Computed values

amorphous mixed oxide of indium, gallium and zinc in the atomic proportions 1:4:1, O atom (bonded to 3 Ga; 3.73 Å from the defect) at an O vacancy holding one H (charge -1; as H on metal; the missing O was bonded to 1 In, 1 Ga and 1 Zn; nearest metals Zn at 2.2 Å, Ga at 2.2 Å, In at 2.5 Å, Ga at 2.8 Å and Zn at 3.1 Å) / HSE06 on r²SCAN geometries (remark: such values missed their lab check; a learned potential made the glass; it may ionize in a larger cell; metals trap two of the electrons, and in HSE06 such forms are almost never as stable as charge +1) / NQCC C_Q for ¹⁷O 4.41 MHz
amorphous In-Zn-O with In:Zn = 1:1, O atom (bonded to 2 In and 2 Zn at 1.97 to 2.24 Å), sample 5, generated by quenching, no defect introduced / HSE06 on r²SCAN geometries (remark: such values missed their lab check; a learned potential made the glass; the sign means little, as η is near 1) / NQCC C_Q for ¹⁷O -1.10 MHz
amorphous In-Zn-O with In:Zn = 1:3, O atom (bonded to 1 In and 3 Zn; 3.68 Å from the defect) at an O vacancy (charge +2; the missing O was bonded to 1 In and 3 Zn; nearest metals Zn at 2.1 Å, Zn at 2.1 Å, In at 2.5 Å, Zn at 2.8 Å and In at 3.3 Å) / HSE06 on r²SCAN geometries (remark: such values missed their lab check; a learned potential made the glass) / NQCC C_Q for ¹⁷O -2.67 MHz
amorphous In-Ga-Zn oxide (In:Ga:Zn = 2:1:2), O atom (bonded to 1 In and 2 Zn at 1.91 to 1.99 Å), defect-free, quenched sample 6 / HSE06 on r²SCAN geometries (remark: such values missed their lab check; a learned potential made the glass) / NQCC C_Q for ¹⁷O 5.48 MHz
amorphous mixed oxide of indium, gallium and zinc in the atomic proportions 1:2:1, O atom (bonded to 2 In, 1 Ga and 1 Zn; 3.92 Å from the defect) at an O vacancy holding two H (charge +2; as one H on metal and a hydroxyl; the missing O was bonded to 2 Ga and 1 Zn; nearest metals Ga at 1.7 Å, Zn at 2.1 Å, Ga at 2.9 Å, Ga at 3.1 Å and Zn at 3.3 Å) / DFT (r2SCAN) (remark: such values missed their lab check; a learned potential made the glass; includes a lasting rearrangement of the glass) / NQCC C_Q for ¹⁷O -1.98 MHz / EFG asymmetry parameter η 0.69
amorphous Ga-Zn-O with Ga:Zn = 5:1, O atom (bonded to 2 Ga and 1 Zn at 1.82 to 2.00 Å) (the lower in coupling of 2 such), sample 8, generated by quenching, no defect introduced / DFT (r2SCAN) (remark: such values missed their lab check; a learned potential made the glass) / NQCC C_Q for ¹⁷O 5.30 MHz / EFG asymmetry parameter η 0.54
amorphous In-Zn-O with In:Zn = 5:1, O atom (bonded to 4 In at 2.06 to 2.45 Å), sample 3, generated by quenching, no defect introduced / DFT (r2SCAN) (remark: such values missed their lab check; a learned potential made the glass) / NQCC C_Q for ¹⁷O 2.30 MHz / EFG asymmetry parameter η 0.75
amorphous In-Ga-O with In:Ga = 1:5, O atom (bonded to 1 In and 2 Ga at 1.83 to 2.09 Å), sample 6, generated by quenching, no defect introduced / DFT (r2SCAN) (remark: such values missed their lab check; a learned potential made the glass) / NQCC C_Q for ¹⁷O 5.26 MHz / EFG asymmetry parameter η 0.78
amorphous mixed oxide of indium, gallium and zinc in the atomic proportions 3:2:1, O atom (bonded to 1 In and 2 Ga; 2.73 Å from the defect) at an O vacancy holding two H (charge +2; as one H on metal and a hydroxyl; the missing O was bonded to 2 In and 2 Ga; nearest metals Ga at 1.7 Å, In at 2.3 Å, In at 2.4 Å, Ga at 2.6 Å and In at 3.5 Å) / HSE06 on r²SCAN geometries (remark: such values missed their lab check; a learned potential made the glass) / NQCC C_Q for ¹⁷O 4.50 MHz
amorphous In-Zn-O with In:Zn = 2:1, O atom (bonded to 3 In and 1 Zn; 2.79 Å from the defect) at interstitial H (charge -1; as a hydroxyl; nearest metals Zn at 2.4 Å, In at 2.5 Å, Zn at 2.8 Å, Zn at 2.8 Å and Zn at 2.9 Å) / HSE06 on r²SCAN geometries (remark: such values missed their lab check; a learned potential made the glass; it may ionize in a larger cell; metals trap two of the electrons, and in HSE06 such forms are almost never as stable as charge +1; includes a lasting rearrangement of the glass) / NQCC C_Q for ¹⁷O 2.73 MHz
amorphous mixed oxide of indium, gallium and zinc in the atomic proportions 1:3:2, O atom (neighbours Ga at 1.87 Å (which has 4 O), Zn at 1.88 Å (3 O), In at 2.07 Å (5 O); 3.83 Å from the defect) at an O vacancy (charge 0; the missing O was bonded to 2 In, 1 Ga and 1 Zn; nearest metals In at 1.8 Å, Zn at 1.9 Å, In at 2.3 Å, Zn at 3.2 Å and Ga at 3.2 Å) / HSE06 on r²SCAN geometries (remark: such values missed their lab check; a learned potential made the glass; includes a lasting rearrangement of the glass) / NQCC C_Q for ¹⁷O 4.84 MHz / EFG asymmetry parameter η 0.06
amorphous Ga2O3, O atom (neighbours Ga at 1.81 Å (which has 4 O), Ga at 1.86 Å (5 O), Ga at 2.08 Å (4 O); 2.18 Å from the defect) at an O vacancy (charge 0; the missing O was bonded to 3 Ga; nearest metals Ga at 1.4 Å, Ga at 1.7 Å, Ga at 2.3 Å, Ga at 3.0 Å and Ga at 3.6 Å) / LAK on r²SCAN geometries (remark: such values missed their lab check; a learned potential made the glass) / NQCC C_Q for ¹⁷O 3.86 MHz / EFG asymmetry parameter η 0.69
amorphous mixed oxide of indium, gallium and zinc in the atomic proportions 2:3:1, O atom (bonded to 1 In, 1 Ga and 2 Zn at 1.96 to 2.12 Å), sample 3, generated by quenching, no defect introduced / DFT (r2SCAN) (remark: such values missed their lab check; a learned potential made the glass) / NQCC C_Q for ¹⁷O -0.94 MHz / EFG asymmetry parameter η 0.59
amorphous mixed oxide of indium, gallium and zinc in the atomic proportions 2:1:3, O atom (bonded to 2 In and 2 Zn; 3.31 Å from the defect) at an O vacancy holding one H (charge +1; as H on metal; the missing O was bonded to 2 In and 2 Zn; nearest metals Zn at 2.0 Å, In at 2.1 Å, In at 2.4 Å, Zn at 2.5 Å and Zn at 3.5 Å) / HSE06 on r²SCAN geometries (remark: such values missed their lab check; a learned potential made the glass) / NQCC C_Q for ¹⁷O 3.52 MHz
amorphous In-Ga-O with In:Ga = 1:1, O atom (bonded to 3 In and 1 Ga at 1.90 to 2.32 Å), sample 8, generated by quenching, no defect introduced / DFT (r2SCAN) (remark: such values missed their lab check; a learned potential made the glass) / NQCC C_Q for ¹⁷O -2.84 MHz / EFG asymmetry parameter η 0.83
amorphous In-Ga-O with In:Ga = 1:2, O atom (bonded to 3 Ga; 3.08 Å from the defect) at interstitial H (charge -1; as H on metal; nearest metals Ga at 1.7 Å, Ga at 1.9 Å, In at 3.3 Å, Ga at 3.4 Å and Ga at 3.4 Å) / DFT (r2SCAN) (remark: such values missed their lab check; a learned potential made the glass; usually not the lowest form at this charge) / NQCC C_Q for ¹⁷O 5.39 MHz / EFG asymmetry parameter η 0.32
amorphous In-Ga-O with In:Ga = 2:1, O atom (bonded to 1 In and 2 Ga; 3.92 Å from the defect) at interstitial H (charge +1; as a hydroxyl; nearest metals In at 2.4 Å, In at 2.4 Å, In at 3.0 Å, Ga at 3.1 Å and Ga at 3.1 Å) / LAK on r²SCAN geometries (remark: such values missed their lab check; a learned potential made the glass) / NQCC C_Q for ¹⁷O 3.95 MHz
amorphous In-Ga-O with In:Ga = 3:1, O atom (of a hydroxyl; neighbours In at 2.21 Å (which has 5 O), In at 2.22 Å (4 O); H at 0.987 Å; 0.99 Å from the defect) at interstitial H (charge -1; as a hydroxyl; nearest metals In at 2.5 Å, In at 2.6 Å, In at 2.8 Å, In at 3.0 Å and In at 3.3 Å) / LAK on r²SCAN geometries (remark: such values missed their lab check; a learned potential made the glass; it may ionize in a larger cell; metals trap two of the electrons, and in HSE06 such forms are almost never as stable as charge +1) / NQCC C_Q for ¹⁷O -4.83 MHz / EFG asymmetry parameter η 0.64
amorphous Ga-Zn-O with Ga:Zn = 1:1, O atom (bonded to 2 Ga and 1 Zn; 3.52 Å from the defect) at interstitial H (charge +1; as a hydroxyl; nearest metals Zn at 2.4 Å, Zn at 2.4 Å, Zn at 2.6 Å, Ga at 2.7 Å and Zn at 2.7 Å) / LAK on r²SCAN geometries (remark: such values missed their lab check; a learned potential made the glass; includes a lasting rearrangement of the glass) / NQCC C_Q for ¹⁷O 5.54 MHz
amorphous Ga-Zn oxide (Ga:Zn = 2:1), O atom (bonded to 1 Ga and 2 Zn; 3.04 Å from the defect) at an O vacancy (charge 0; the missing O was bonded to 2 Ga and 1 Zn; nearest metals Zn at 1.6 Å, Ga at 1.7 Å, Ga at 2.4 Å, Ga at 3.1 Å and Ga at 3.2 Å) / LAK on r²SCAN geometries (remark: such values missed their lab check; a learned potential made the glass) / NQCC C_Q for ¹⁷O 5.19 MHz
amorphous Ga-Zn-O with Ga:Zn = 1:2, O atom (bonded to 1 Ga and 2 Zn; to 1 Ga and 3 Zn without the defect; 3.20 Å from the defect) at an O vacancy holding one H (charge +1; as H on metal; the missing O was bonded to 4 Zn; nearest metals Zn at 1.7 Å, Zn at 1.9 Å, Zn at 2.1 Å, Zn at 2.4 Å and Zn at 3.4 Å) / LAK on r²SCAN geometries (remark: such values missed their lab check; a learned potential made the glass) / NQCC C_Q for ¹⁷O 4.45 MHz
amorphous InGaZnO4 (cooled at 270 K/ps), O atom (bonded to 2 In and 2 Zn; 3.48 Å from the defect) at interstitial H (charge +1; as a hydroxyl; nearest metals Zn at 2.6 Å, In at 2.6 Å, In at 2.7 Å, Zn at 2.9 Å and Ga at 3.2 Å) / HSE06 on r²SCAN geometries (remark: such values missed their lab check; a learned potential made the glass; includes a lasting rearrangement of the glass) / NQCC C_Q for ¹⁷O 3.15 MHz
amorphous mixed oxide of indium, gallium and zinc in the atomic proportions 1:1:2, O atom (bonded to 1 In, 1 Ga and 1 Zn; 2.67 Å from the defect) at an O vacancy with one H 2.2 Å away (charge -1; as H on metal; the missing O was bonded to 2 Ga and 1 Zn; the metals nearest to the vacant site are Ga at 1.6 Å, Zn at 1.7 Å, Ga at 2.7 Å, Zn at 3.1 Å and Zn at 3.2 Å) / HSE06 on r²SCAN geometries (remark: such values missed their lab check; a learned potential made the glass; metals trap two of the electrons, and in HSE06 such forms are almost never as stable as charge +1; includes a lasting rearrangement of the glass) / NQCC C_Q for ¹⁷O 4.39 MHz
amorphous mixed oxide of indium, gallium and zinc in the atomic proportions 1:3:6, O atom (bonded to 2 Ga and 1 Zn; 3.88 Å from the defect) at interstitial H (charge -1; as a hydroxyl; nearest metals Ga at 2.3 Å, Zn at 2.3 Å, Zn at 2.6 Å, Zn at 2.7 Å and Zn at 2.8 Å) / LAK on r²SCAN geometries (remark: such values missed their lab check; a learned potential made the glass; metals trap two of the electrons, and in HSE06 such forms are almost never as stable as charge +1) / NQCC C_Q for ¹⁷O 3.96 MHz